Computed values

Q: What does r2SCAN+D3(BJ) give for Hf3SSe5 (P3m1)?
A: The lattice constant a is 3.736 Å and the cell length c is 18.45 Å.

Task: estimate the DFT-r2SCAN result for O substituting for N (next to 6 In) in YIn3N4 (Pm-3m) (1 in 16).
Answer: lattice constant a 4.750 Å, average distance from the dopant site to its 6 nearest neighbors 2.421 Å and volume change per atom 1.111 %

Task: estimate the DFT-PBEsol result for ordered Ge0.5Si2.5N4 (I-4).
Answer: lattice constant a 6.500 Å and cell length c 6.546 Å

Task: estimate the DFT-PBEsol result for Cu_Ni in Al3Ni2 (R-3m) (7.14% Cu).
Answer: lattice constant a 2.750 Å, cell length c 30.70 Å, average distance from the dopant site to its 12 nearest neighbors 2.636 Å and volume change per atom 0.354 %

Q: What does rev-vdW-DF2 give for HfS4Sn (P3m1)?
A: The lattice constant a is 3.648 Å and the cell length c is 11.82 Å.

Q: What does DFT-r2SCAN give for Al substituting for Si (site 1 of 10) in SnGeSi10 (Cm) (1 in 30)?
A: The lattice constant a is 14.58 Å, the cell parameter along the b axis is 3.901 Å, the cell length c is 9.415 Å, the average distance from the dopant site to its 4 nearest neighbors is 2.432 Å and the volume change per atom is 0.540 %.

Task: estimate the DFT-PBEsol result for N_O (site 1 of 4) in ordered Hf0.5Ti0.5O2 (Pmn2_1) (1 in 16).
Answer: lattice constant a 3.903 Å, cell parameter along the b axis 6.240 Å, cell length c 9.170 Å, average distance from the dopant site to its 3 nearest neighbors 2.049 Å and volume change per atom 0.461 %

Q: What does DFT-PBE give for Ga_Ca in Ca4O5Zn (I4/m) (8.33% Ga)?
A: The lattice constant a is 7.505 Å, the cell length c is 4.763 Å, the average distance from the dopant site to its 6 nearest neighbors is 2.405 Å and the volume change per atom is 0.320 %.